{"formula": "Hg2Cd2TeSe3", "sg": "C2", "case": "temperature: 300", "xc": "Boltzmann equation in r²SCAN+rVV10", "average κ_L at room temperature (BTE, r2SCAN) [W m⁻¹ K⁻¹]": 0.46, "worst-direction phonon thermal conductivity k_ph at room temperature (Boltzmann transport, r2SCAN) [W m⁻¹ K⁻¹]": 0.44, "lattice thermal conductivity anisotropy ratio κ_max/κ_min at room temperature (BTE, r2SCAN)": 1.06, "mean phonon Γ/ω at room temperature (r2SCAN BTE) [%]": 7.78, "wave-like tunneling fraction of the lattice thermal conductivity at room temperature from the Boltzmann transport equation with r2SCAN [%]": 22.77}
{"formula": "zinc tantalate (ZnTa2O6)", "sg": "R3", "case": "temperature: 300", "xc": "Boltzmann equation in r²SCAN", "average κ_L at room temperature (BTE, r2SCAN) [W m⁻¹ K⁻¹]": 2.89, "worst-direction phonon thermal conductivity k_ph at room temperature (Boltzmann transport, r2SCAN) [W m⁻¹ K⁻¹]": 2.65, "lattice thermal conductivity anisotropy ratio κ_max/κ_min at room temperature (BTE, r2SCAN)": 1.27, "mean phonon Γ/ω at room temperature (r2SCAN BTE) [%]": 4.04, "wave-like tunneling fraction of the lattice thermal conductivity at room temperature from the Boltzmann transport equation with r2SCAN [%]": 18.12}
{"formula": "Sr2LaW2N6", "sg": "I4/mmm", "case": "temperature: 300", "xc": "Boltzmann equation in r²SCAN", "remark": "without scattering by electrons; metallic, and in good metals electrons carry most of the heat; the lattice part leaves out scattering by electrons, so may be too high", "average κ_L at room temperature (BTE, r2SCAN) [W m⁻¹ K⁻¹]": 11.21, "worst-direction phonon thermal conductivity k_ph at room temperature (Boltzmann transport, r2SCAN) [W m⁻¹ K⁻¹]": 5.96, "lattice thermal conductivity anisotropy ratio κ_max/κ_min at room temperature (BTE, r2SCAN)": 2.32}
{"formula": "Cu2InBSe4", "sg": "I-4", "case": "temperature: 300", "xc": "Boltzmann equation in r²SCAN", "average κ_L at room temperature (BTE, r2SCAN) [W m⁻¹ K⁻¹]": 3.36, "worst-direction phonon thermal conductivity k_ph at room temperature (Boltzmann transport, r2SCAN) [W m⁻¹ K⁻¹]": 3.30, "lattice thermal conductivity anisotropy ratio κ_max/κ_min at room temperature (BTE, r2SCAN)": 1.03, "mean phonon Γ/ω at room temperature (r2SCAN BTE) [%]": 3.09, "wave-like tunneling fraction of the lattice thermal conductivity at room temperature from the Boltzmann transport equation with r2SCAN [%]": 4.09}
{"formula": "Ca5Sn2As6", "sg": "Pbam", "case": "temperature: 300", "xc": "Boltzmann equation in r²SCAN", "average κ_L at room temperature (BTE, r2SCAN) [W m⁻¹ K⁻¹]": 1.27, "worst-direction phonon thermal conductivity k_ph at room temperature (Boltzmann transport, r2SCAN) [W m⁻¹ K⁻¹]": 0.85, "lattice thermal conductivity anisotropy ratio κ_max/κ_min at room temperature (BTE, r2SCAN)": 2.41, "mean phonon Γ/ω at room temperature (r2SCAN BTE) [%]": 2.70, "wave-like tunneling fraction of the lattice thermal conductivity at room temperature from the Boltzmann transport equation with r2SCAN [%]": 17.00}
{"formula": "Rb2HfTe3", "sg": "P21/c", "case": "temperature: 300", "xc": "Boltzmann equation in r²SCAN+rVV10", "average κ_L at room temperature (BTE, r2SCAN) [W m⁻¹ K⁻¹]": 0.38, "worst-direction phonon thermal conductivity k_ph at room temperature (Boltzmann transport, r2SCAN) [W m⁻¹ K⁻¹]": 0.26, "lattice thermal conductivity anisotropy ratio κ_max/κ_min at room temperature (BTE, r2SCAN)": 2.21, "mean phonon Γ/ω at room temperature (r2SCAN BTE) [%]": 6.53, "wave-like tunneling fraction of the lattice thermal conductivity at room temperature from the Boltzmann transport equation with r2SCAN [%]": 42.43}
{"formula": "Cu2MoTe4", "sg": "I-42m", "case": "temperature: 300", "xc": "Boltzmann equation in r²SCAN+rVV10", "average κ_L at room temperature (BTE, r2SCAN) [W m⁻¹ K⁻¹]": 3.68, "worst-direction phonon thermal conductivity k_ph at room temperature (Boltzmann transport, r2SCAN) [W m⁻¹ K⁻¹]": 1.32, "lattice thermal conductivity anisotropy ratio κ_max/κ_min at room temperature (BTE, r2SCAN)": 3.68, "mean phonon Γ/ω at room temperature (r2SCAN BTE) [%]": 0.98, "wave-like tunneling fraction of the lattice thermal conductivity at room temperature from the Boltzmann transport equation with r2SCAN [%]": 1.15}
{"formula": "ZnWN2", "sg": "P63mc", "case": "temperature: 300", "xc": "Boltzmann equation in r²SCAN", "remark": "without scattering by electrons", "average κ_L at room temperature (BTE, r2SCAN) [W m⁻¹ K⁻¹]": 25.26, "worst-direction phonon thermal conductivity k_ph at room temperature (Boltzmann transport, r2SCAN) [W m⁻¹ K⁻¹]": 12.08, "lattice thermal conductivity anisotropy ratio κ_max/κ_min at room temperature (BTE, r2SCAN)": 2.63}
{"formula": "KCu15Zn8Sn8S32", "sg": "P-4", "case": "temperature: 300", "xc": "Boltzmann equation in r²SCAN", "average κ_L at room temperature (BTE, r2SCAN) [W m⁻¹ K⁻¹]": 1.82, "mean phonon Γ/ω at room temperature (r2SCAN BTE) [%]": 2.95, "wave-like tunneling fraction of the lattice thermal conductivity at room temperature from the Boltzmann transport equation with r2SCAN [%]": 26.31}